Calculated properties

Task: estimate the HSE06 (partly with r²SCAN force constants) + T-matrix and Boltzmann transport result for Mo on B's site in cubic BAs (F-43m) (charge -1, no free-carrier scattering, 1e20 defects/cm³) (remark: the same calculation in r2SCAN missed its lab check on dopants that give free carriers; from a small supercell, whose images affect the defect strongly).
Answer: mean phonon-defect scattering rate from the mass change alone (1.5 THz) 0.33 ns⁻¹, mean phonon-defect scattering rate from the mass change alone (2 THz) 1.3 ns⁻¹, mean phonon-defect scattering rate from the mass change alone (3 THz) 14 ns⁻¹, mean phonon-defect scattering rate from the mass change alone (4 THz) 93 ns⁻¹, mean phonon-defect scattering rate from the mass change alone (6 THz) 32 ns⁻¹ and mean phonon-defect scattering rate from the mass change alone (8 THz) 30 ns⁻¹

Task: estimate the r²SCAN+rVV10 result for a free-standing (011) slab of polar orthorhombic (Pca21) Hf₀.₅Zr₀.₅O₂ with 8 cation layers (polar axis: c, ordering: alternate Hf and Zr planes, cell area: 37 Å², adsorbed per face: 4 H₂O/cell, positive-to-negative face transfer: 1 H⁺/cell) (remark: not checked against measurements).
Answer: spacing between cation layers 1 and 2 (counted from the polarization's positive face) 1.639 Å, spacing between cation layers 2 and 3 (counted from the polarization's positive face) 1.856 Å, spacing between cation layers 3 and 4 (counted from the polarization's positive face) 1.755 Å, spacing between cation layers 4 and 5 (counted from the polarization's positive face) 1.808 Å, spacing between cation layers 5 and 6 (counted from the polarization's positive face) 1.767 Å and spacing between cation layers 6 and 7 (counted from the polarization's positive face) 1.817 Å

Task: estimate the TASK on r²SCAN geometries result for c-Ge (Fd-3m) at a substitutional Si doping level of 2.0×10²⁰ cm⁻³ (atomic fraction 0.463%) (periodic charge-neutral doping, pristine r2SCAN lattice constants, SOC not included, using the L-valley conduction band edge) (remark: not checked against measurements).
Answer: number of free carriers per dopant in the host's bands 0.00

Task: estimate the r²SCAN-D4//ωB97X-D3(BJ) result for the unimolecular gas-phase decomposition of CoI(CO)₂ to CoI(CO) + CO (remark: not checked against measurements).
Answer: bond dissociation energy at 0 K 1.32 eV

Task: estimate the HSE06 result for the N_O defect in amorphous In₂O₃ (site: O, original bonds: O–In 2.09 Å, O–In 2.14 Å, O–In 2.17 Å) (remark: a learned potential made the glass; not checked against measurements, and a related check on crystals missed; one site in one model).
Answer: reaction energy of filling the O vacancy (negative if favourable) (from ½N2, charge +2 when empty and -1 when filled, Fermi level at the conduction band minimum) 3.22 eV

Q: What does r²SCAN+rVV10 give for the reaction O-H* + HfCp(OMe)3 → O-Hf(OMe)3* + CpH (HfCp(OMe)3 = (cyclopentadienyl)trimethoxohafnium) on m-ZrO₂(1̄11) hydroxylated with 4.5 bridging OH nm⁻² (1.33 nm² surface unit cell) (remark: this method missed its lab check on barriers; includes a rearrangement of the surface)?
A: The activation barrier (from the adsorbed state) is 0.88 eV.

Task: estimate the HSE06 on r²SCAN+rVV10 geometries result for layered hexagonal (held flat) Al0.75Sc0.25N with Ga on 8.33% of the cation sites (clamped to the wurtzite phase's (0001) plane at -1% biaxial strain, one quasi-random Al32Sc12Ga4N48 cell) (remark: this method missed its lab check).
Answer: theoretical band gap (counting any defect levels) 3.0 eV

Q: What does PBEsol ΔSCF on r²SCAN+rVV10 geometries give for a surface W atom (bonded to 10 W, and to 2 C and Ru of the adsorbate; 0.1 Å above the adsorbate-free surface's top heavy atom) beside intact adsorbed (2,4-dimethylpentadienyl)(ethylcyclopentadienyl)ruthenium on pristine W(110) (coverage 0.88 × 10¹⁴ cm⁻²) (remark: its lab check passed, but had no case like this; partly dissociated, with a bond stretched by over 18%)?
A: The core-level W 4f7/2 binding energy (from the Fermi level, calibrated to one measured line) is 31.36 eV and the core-level W 4f7/2 binding-energy shift (relative to the substrate's own line) is -0.03 eV.

Q: What does detailed balance with unit sticking on rev-vdW-DF2 give for Al(N(CH3)2)(CH3)2 adsorbed on Mo(321) (remark: this method missed its lab check on binding energies; some starts fell apart, so it may be short-lived)?
A: The log10 of the desorption rate constant in s⁻¹ (200 °C) is -12.4, the log10 of the desorption rate constant in s⁻¹ (300 °C) is -6.9 and the log10 of the desorption rate constant in s⁻¹ (400 °C) is -3.1.

Task: estimate the HISS result for a substitutional Zn impurity at the Si site in α-quartz SiO₂ (No. 154) (M_tot = 1 μ_B at q = +1, M_tot = 0 μ_B at q = 0, metastable state at q = +1) (remark: it has rearranged away from the named sites; the same atoms are lower as another defect; such values missed their lab check).
Answer: relaxation energy (charge +1, from the geometry of charge 0) 1.43 eV and relaxation energy (charge 0, from the geometry of charge +1) 1.93 eV

Task: estimate the B2GP-PLYP-D3(BJ)//ωB97X-D3(BJ) result for the gas-phase dissociative ionization e⁻ + Si(SiMe3)Cl3 → Si(SiMe3)Cl2 + Cl⁺ + 2 e⁻ (remark: not checked against measurements).
Answer: thermochemical threshold energy at 0 K 17.44 eV

Task: estimate the HSE06 ΔSCF result for a Hf atom (bonded to 6 O at 2.00 to 2.24 Å; 5.7 Å into the amorphous HfO2 from the interface) in a stack of amorphous HfO2 on amorphous In2O3 (remark: atoms' shifts narrowly missed their lab check; one small model of the interface; the frozen core made Hf's shifts 21% too large in test molecules).
Answer: core-level Hf 4f binding-energy shift (relative to the mean line inside the amorphous HfO2) 0.14 eV